Simulation summary

amorphous phase of In-Ga-Zn-O with 2:3:1 cation stoichiometry, Ga atom (bonded to 4 O at 1.80 to 1.88 Å), melt-quench model no. 1, without defects by HSE06 on r²SCAN geometries (remark: such values missed their lab check; a learned potential made the glass) -> C_Q(⁷¹Ga) 19.6 MHz
bare amorphous InGaZnO4, O atom (in C6H15O3Si; bonded to C and Si, and to Zn of the surface) of reacted Si(OEt)4 (split into C6H15O3Si (on O and Zn) and C2H5O (on Zn)), coverage 0.86 per nm² by PBEsol ΔSCF on r²SCAN+rVV10 geometries (remark: its lab check passed, but had no case like this; one small patch, and a learned potential made the glass; other products may be lower) -> O 1s core ionization energy (relative to the vacuum level of the surface with no adsorbate, calibrated using one experimental peak) 538.49 eV, O 1s core-level shift with respect to the substrate line 2.41 eV
gas-phase dissociative ionization e⁻ + GaCl(OiPr) → GaCl⁺ + OiPr + 2 e⁻ by r²SCAN-D4//ωB97X-D3(BJ) (remark: not checked against measurements) -> E_th (thermochemical, 0 K) 11.45 eV
otherwise uncovered silicon (001) surface with 2×1 periodicity, reaction SiHCl2* → SiHCl* + Cl* (decomposition of an adsorbed fragment; the group's Cl moves to a surface Si atom that is three or more bonds from its site, and its Si atom bonds to a surface Si atom that is two bonds from its site) at the two atoms of one dimer (Si-SiHCl2 and Si-H), A = 2.36 nm² per surface cell by r²SCAN+rVV10 -> ΔZPE‡ from the initial state of the path -0.02 eV
V_O in amorphous In-Zn-O (In:Zn = 1:1 at. ratio), averaged over samples by HSE06 (relaxed in HSE06) + transition-state theory with r²SCAN prefactors (remark: a learned potential made the glass; not checked against measurements) -> common logarithm of the defect's effective diffusion coefficient in cm² s⁻¹, 100 °C, E_F = E_C, trapping at charge 0 included -18.3, common logarithm of the defect's effective diffusion coefficient in cm² s⁻¹, 200 °C, E_F = E_C, trapping at charge 0 included -14.9, common logarithm of the defect's effective diffusion coefficient in cm² s⁻¹, 300 °C, E_F = E_C, trapping at charge 0 included -12.6, common logarithm of the defect's effective diffusion coefficient in cm² s⁻¹, 400 °C, E_F = E_C, trapping at charge 0 included -11.1
CH2C* dissociation into CH2* and C* on the Al-terminated RuAl(100) surface by harmonic transition-state theory on rev-vdW-DF2 (remark: this method missed its lab check on barriers) -> log10 of the forward rate coefficient in s⁻¹ at 200 °C -4.2, log10 of the forward rate coefficient in s⁻¹ at 300 °C -1.2, log10 of the forward rate coefficient in s⁻¹ at 400 °C 0.9, log10(k_rev/s⁻¹) at 300 °C, per site at unit coverages 3.0
dissociative electron ionisation of an isolated CFCl3 molecule into CFCl2⁺, atomic chlorine and 2 outgoing electrons by PBE0-D3(BJ)//ωB97X-D3(BJ) -> E_th (thermochemical, 0 K) 11.32 eV
SiH2(NHtBu)2 adsorbed on amorphous Si3N4 with 4.3 NH2 and 4.3 NH per nm², undissociated, 0.43 molecules/nm² by ωB97M-V//r²SCAN+rVV10 (remark: not checked against measurements; one small patch, and a learned potential made the glass; the surface is metastable, as it has a lower form) -> electronic adsorption energy ΔE_ads, exothermic negative -1.04 eV
Hf0.75Zr0.25O2, tetragonal, S.G. P42/nmc, unstressed, disorder represented by a single Hf24Zr8O64 quasirandom cell by DFT (r2SCAN) -> minimum pseudocubic lattice parameter 5.066 Å, intermediate axis length of the pseudocubic unit cell 5.067 Å, longest pseudocubic axis 5.207 Å
trigonal yttrium oxide fluoride, Hf atom occupying an Y lattice site (HfY) by DD-RSH-CAM -> r_min(Hf–O), charge state q = +1 2.05 Å, magnitude of the Hf displacement from its lattice site for defect charge +1 0.12 Å, r_min(Hf–O), charge state q = 0 2.03 Å, magnitude of the Hf displacement from its lattice site for defect charge 0 0.12 Å, r_min(Hf–O), charge state q = -1 2.02 Å, magnitude of the Hf displacement from its lattice site for defect charge -1 0.13 Å
gaseous Sc(SiMe3)Cl2 by PBE0-D3(BJ) -> r(Sc-Si) between the central atom and the ligand 2.715 Å, r(Sc-Cl) between the central atom and the ligand 2.282 Å, central Sc atomic charge from intrinsic atomic orbitals 1.22 e, Bader partial charge on the Sc centre 1.82 e
the reaction RuF* → Ru* + F* on Ru(0001) by optB88-vdW//rev-vdW-DF2 (remark: this method puts whole depositions too far uphill) -> reaction energy relative to isolated adsorbed species, without coadsorbate interactions 0.68 eV
ZB AlN containing 16.7% ytterbium (cation basis), unstressed, disorder represented by a single Al40Yb8N48 quasirandom cell by DFT (r2SCAN) (remark: not checked against measurements) -> energy difference from the wurtzite phase, E − E_wurtzite 79.1 meV per formula unit
gas-phase dissociation InCl2(dmp)⁻ → InCl(dmp) + Cl⁻, dmp: 3-dimethylaminopropyl by ωB97M-V//ωB97X-D3(BJ) (remark: not checked against measurements) -> dissociation energy (T = 0 K) 1.33 eV
surface reaction Al(CH2CHCH2)(C2H5)2_ads → Al(C2H5)2_ads + CH2CHCH2_ads at the Al/Rh-terminated (110) surface of RhAl by harmonic transition-state theory on optB88-vdW//rev-vdW-DF2 (remark: the same calculation in rev-vdW-DF2 missed its lab check on barriers) -> log10 of the forward rate coefficient in s⁻¹ at 200 °C 10.7, log10 of the forward rate coefficient in s⁻¹ at 300 °C 11.1, log10 of the forward rate coefficient in s⁻¹ at 400 °C 11.5, log10(k_rev/s⁻¹) at 300 °C, per site at unit coverages 7.5, log10 of the reactive sticking probability at 300 °C 0.0
dissociation of adsorbed BHOC(CH3)(CHC(CH3)(O)) into acac* and BH* on Co(0001), acac: acetylacetonate by harmonic transition-state theory on r²SCAN+rVV10//rev-vdW-DF2 (remark: the same calculation in rev-vdW-DF2 missed its lab check on barriers) -> log10 of the forward rate coefficient in s⁻¹ at 200 °C 1.6, log10 of the forward rate coefficient in s⁻¹ at 300 °C 3.6, log10 of the forward rate coefficient in s⁻¹ at 400 °C 5.1, log10(k_rev/s⁻¹) at 300 °C, per site at unit coverages 7.5
Si-Ge bond oxidation by H2O2 + H3O⁺ (aqueous, SiH2(GeH3)-GeH3 cluster as a model for SiGe), 3 more explicit waters, c(etchant) = 1 mol/L, etchant preassembled, oxidation in one step by PBE0-D3(BJ)/SMD//B3LYP-D4 (remark: this method missed its lab check; ωB97M-V's barriers for Ge and SiGe are far above those from measured etch rates) -> ΔG‡ at 25 °C (maximum rise in G from the reactants or any prior minimum) 121.4 kJ/mol, decadic logarithm of the Eyring–Polanyi rate per bond in s⁻¹ at 25 °C with the pre-formed etchant complex at 1 mol dm⁻³ -8.5
aluminium nitride (AlN) in P63mc, ordered alloy formed by replacing 1 out of every 8 Al atoms with B, wurtzite-type, uncharged Al7BN8 cell in space group P3m1, [0001] tensile loading with all other stresses relaxed to zero by DFT (r2SCAN) (remark: past the peak, where the crystal may have given way) -> dilatation at 9.1% applied strain in tension 6.1 %
unsupported monoclinic θ-Al2O3(001) film (C2/m, 6 cation layers), 5 H2O adsorbed per side per 34 Å², (2×1) surface unit cell, indices of the 11.8 × 2.9 × 5.6 Å bulk cell by r²SCAN+rVV10 (remark: the same calculation in HSE06 missed its lab check; some molecules are loosely bound and turn easily; sensitive to the arrangement of H; the k-mesh can miss a band edge) -> IE from the bulk valence band edge (two-face mean) 6.43 eV
Hf0.5Zr0.5O2:Ti (Pca2₁, Ti on 6.25% of cation sites), film orientation (111), biaxial strain -1%, one Hf15Zr15Ti2O64 SQS, switching path: uniform, via Pbcm, oxygen through the cation planes by DFT (r2SCAN) (remark: the same calculation in r2SCAN+rVV10 missed its lab check; real films switch at far lower fields) -> ideal coercive field from the steepest point of the switching energy profile, forward 15.2 MV/cm, intrinsic E_c from the steepest slope of the path (backward) 15.3 MV/cm
Sr and Hf co-doped wurtzite AlN (4.17% and 4.17% of cation sites, respectively), unstressed, disorder represented by a single Al44Sr2Hf2N48 quasirandom cell by hybrid DFT (HSE06) (remark: this method missed its lab check) -> calculated bandgap (counting any defect levels) 4.5 eV
the reaction Mo(NH)Br2* → Mo(HBr)NBr* on Mo/N-terminated β-Mo2N(001) by harmonic transition-state theory on RPBE//rev-vdW-DF2 -> log10 of the forward rate coefficient in s⁻¹ at 200 °C -6.1, log10 of the forward rate coefficient in s⁻¹ at 300 °C -2.5, log10 of the forward rate coefficient in s⁻¹ at 400 °C 0.0, log10 k_r (s⁻¹) for the reverse reaction at 300 °C 9.0
purple gold (AuAl2) in Fm-3m, off-stoichiometric, +0.2 at.% Au by RPBE + transition-state theory with r²SCAN vibrations (remark: the same calculation in r2SCAN missed its lab check on diffusion in compounds; a lower path may exist) -> diffusion activation energy Q at 300 °C for net transport of entire formula units (not tracer diffusion) 1.65 eV, base-10 logarithm of the diffusion coefficient for net transport of the compound as whole formula units, non-tracer, in cm²/s, at 100 °C -25.2, base-10 logarithm of the diffusion coefficient for net transport of the compound as whole formula units, non-tracer, in cm²/s, at 300 °C -17.3, base-10 logarithm of the diffusion coefficient for net transport of the compound as whole formula units, non-tracer, in cm²/s, at 400 °C -15.1
dicopper oxide (Cu2O) in Pn-3m, N–N complex (NO–NO), charge state -1, D_2d symmetry by PBEsol at r²SCAN's lattice -> d_avg(N–Cu) for the second of two defect N atoms (4 Cu neighbors) 1.803 Å, average distance between one of the two defect N atoms and 4 neighboring Cu atoms 1.802 Å
gas-phase reaction Sr(OiPr)2 → Sr(OH)(OiPr) + propene by PBE0-D3(BJ) (remark: not checked against measurements) -> Δ‡H at 298 K (one step) 252.0 kJ/mol, one-step activation entropy at 298 K and 1 bar 0 J/(mol K)
isolated neutral Rb–I atom pair, lowest state found, classical two-body scattering using the repulsive portion of V(R), COM collision energy by scalar-relativistic MP2 (remark: not checked against measurements) -> momentum-transfer cross section at 100 eV 5.89 Å², momentum-transfer cross section at 300 eV 3.52 Å², momentum-transfer cross section at 1000 eV 1.88 Å², momentum-transfer cross section at 3000 eV 0.984 Å²
clean Mo(110), reaction ZnEt2 → C4H9Zn* + H* (by C-H scission; ZnEt2 = diethylzinc), A = 1.12 nm² per cell by optB88-vdW//r²SCAN+rVV10 (remark: r2SCAN+rVV10 missed its lab check on barriers) -> surface reaction barrier starting from the adsorbed state 0.28 eV, TS energy relative to separated reactants -1.40 eV
a regular Si-O bond near the interface of SiO2 on the polar faces of GaN, 1.3 Å into the amorphous SiO2 from interface 1, the Ga face, (0001), of GaN against SiO2, total charge 0, reaction: Si-O + H2O → Si-OH + H-O by DFT (r2SCAN) (remark: one path at one site in one model; an end point may not be fully relaxed; more than one step, with one saddle converged; not checked against measurements) -> transition-state energy relative to the isolated neutral site and gas-phase H2O 0.77 eV
CH3CH2CHC on Rh(111) by RPBE//rev-vdW-DF2 (remark: the same calculation in rev-vdW-DF2 missed its lab check) -> formation energy with CH4(g) and H2(g) as reference states 3.87 eV
O interstitial in an amorphous Ga-Zn mixed oxide (Ga:Zn = 1:1 by moles of metal), at a site where it rests at charge 0 as a peroxide ion, with O bonded to Zn at 1.99 Å, Ga at 2.01 Å, and O bonded to Ga at 1.89 Å, Fermi level at the conduction band minimum, against ½O2 by HSE06 (relaxed in HSE06) (remark: a learned potential made the glass; not checked against measurements, and a related check on crystals missed; one site in one model) -> E^f (q = 0) 1.02 eV
LaCl3(10-10) slab, reaction La(CH3COO)* + 2 Cl* → La vacancy + LaCl2(CH3COO)(g) at a top La atom (originally bonded to 8 Cl), surface area of 1.96 nm² per cell by HSE06-D3(BJ)//r²SCAN+rVV10 (remark: not checked against measurements) -> energy required for desorption of the etch product 5.19 eV
gas-phase dissociative ionization e⁻ + GaF3(PMe3) → GaF3⁺ + PMe3 + 2 e⁻ by PBE0-D3(BJ)//ωB97X-D3(BJ) (remark: not checked against measurements) -> E_th (thermochemical, 0 K) 15.42 eV